* (001)-oriented FeSeS surface [P2_13, #198], film 5.5 angstroms in thickness: r2SCAN IP 5.08 eV
* In5P3As2 [C2], (100) surface, 14.1 Å film: PBEsol IP 4.47 eV
* SrH2S2 [P-3m1, #164], atomically thin sheet, 1-layer: r²SCAN+D3(BJ) IP 5.52 eV
* BaHOBr [Pnma], (010) surface, 10.8 Å film: HSEsol+SOC IP 6.44 eV
* (11-20)-oriented WAlN2 surface [P3m1, #156], film 6.0 angstroms in thickness: MS-PBEl IP 3.64 eV
* (010)-oriented KCNSe surface [P2_1/c, #14], film 3.7 angstroms in thickness: BEEF-vdW IP 5.42 eV
* (001)-oriented Ca2MgO3 surface [Immm, #71], film 4.9 angstroms in thickness: r²SCAN+D4 IP 3.16 eV
* (001)-oriented InSnI3 surface [C2/m, #12], film 11.6 angstroms in thickness: LDA IP 5.71 eV
* (110)-oriented BaSiF6 surface [Fm-3m, #225], film 9.0 angstroms in thickness: rev-vdW-DF2 IP 7.21 eV
* (010)-oriented Cu2ZnSnSeTe3 surface [Cm, #8], film 8.5 angstroms in thickness: HSE06 IP 5.12 eV
* (010)-oriented CuCdGaS3 surface [Cm, #8], film 7.7 angstroms in thickness: PBEsol IP 5.30 eV
* (11-20)-oriented Ca4MgTe5 surface [R-3m, #166], film 4.4 angstroms in thickness: HSE06 IP 5.30 eV